Simulation summary

Q: What does r2SCAN meta-GGA give for ErPtGa (Pnma)?
A: The incompressibility is 129 GPa.

Q: What does r2SCAN meta-GGA give for intermetallic LaZrTaIr2 (I-4m2)?
A: The incompressibility is 149 GPa.

Q: What does r2SCAN meta-GGA give for intermetallic Au6Zn5Al (C2/m)?
A: The incompressibility is 135 GPa.

Q: What does r2SCAN meta-GGA give for intermetallic MgPd3 (I4/mmm)?
A: The incompressibility is 143 GPa.

Q: What does r2SCAN meta-GGA give for Ta6NiRu (Pm-3)?
A: The incompressibility is 229 GPa.

Task: estimate the r2SCAN meta-GGA result for BaIrGa2 (Cmcm).
Answer: incompressibility 66 GPa

Q: What does r2SCAN+U give for MnMoO3(SeO3)·H2O (P-1)?
A: The incompressibility is 52 GPa.

Task: estimate the r2SCAN+rVV10 result for Au(AsF6)F (P21/c).
Answer: incompressibility 17 GPa

Q: What does r2SCAN meta-GGA give for CuGa4 (Cmmm)?
A: The incompressibility is 78 GPa.

Task: estimate the r2SCAN meta-GGA result for europium neptunium oxide (Eu6NpO12) (R-3).
Answer: incompressibility 137 GPa

Task: estimate the r2SCAN meta-GGA result for zinc orthophosphate (Zn3(PO4)2) (P21/c).
Answer: incompressibility 88 GPa

Task: estimate the r2SCAN meta-GGA result for NdAgSn (P63mc).
Answer: incompressibility 73 GPa

Q: What does r2SCAN meta-GGA give for barium copper phosphide (BaCu2P2) (I4/mmm)?
A: The incompressibility is 72 GPa.

Task: estimate the r2SCAN+rVV10 result for Se3S2 (Cc).
Answer: incompressibility 7 GPa

Task: estimate the r2SCAN meta-GGA result for intermetallic CrNiRhPt (Pmmm).
Answer: incompressibility 212 GPa

Task: estimate the r2SCAN meta-GGA result for zirconium niobium boride (ZrNb3B4) (Pmm2).
Answer: incompressibility 244 GPa

Q: What does r2SCAN meta-GGA give for iron phosphide (Fe12P5) (R32)?
A: The incompressibility is 171 GPa.

Task: estimate the r2SCAN+rVV10 result for Rb4Ag2SbAs (Amm2).
Answer: incompressibility 20 GPa

Task: estimate the r2SCAN meta-GGA result for iron cobalt germanide (FeCo4Ge) (C2/m).
Answer: incompressibility 183 GPa

Task: estimate the r2SCAN meta-GGA result for SnNbO4 (Cm).
Answer: incompressibility 157 GPa

Task: estimate the r2SCAN meta-GGA result for Sc3PSe2 (Immm).
Answer: incompressibility 90 GPa

Task: estimate the r2SCAN meta-GGA result for Cu2AuF6 (P-1).
Answer: incompressibility 30 GPa

Q: What does r2SCAN meta-GGA give for CsTl3(SeO3)2 (P-3)?
A: The incompressibility is 27 GPa.

Task: estimate the r2SCAN meta-GGA result for Zr8C5N3 (R-3m).
Answer: incompressibility 244 GPa

Task: estimate the r2SCAN meta-GGA result for lanthanum yttrium manganese silicide (LaYMn2Si2) (P4mm).
Answer: incompressibility 74 GPa

Task: estimate the r2SCAN meta-GGA result for intermetallic Mg2Ir2Ga3 (C2/m).
Answer: incompressibility 103 GPa

Task: estimate the r2SCAN meta-GGA result for intermetallic Sr5Al5Bi (P-6m2).
Answer: incompressibility 37 GPa

Q: What does r2SCAN meta-GGA give for intermetallic NbIr3In2 (P4/mmm)?
A: The incompressibility is 211 GPa.

Q: What does r2SCAN meta-GGA give for BaCu4Ga6 (P-6m2)?
A: The incompressibility is 81 GPa.

Q: What does r2SCAN meta-GGA give for intermetallic Cu5Zn (Cmmm)?
A: The incompressibility is 153 GPa.

Task: estimate the r2SCAN meta-GGA result for intermetallic ScNiRhPt (Pmmm).
Answer: incompressibility 189 GPa

Q: What does r2SCAN meta-GGA give for niobium tungsten boride (Nb2WB2) (P4/mbm)?
A: The incompressibility is 286 GPa.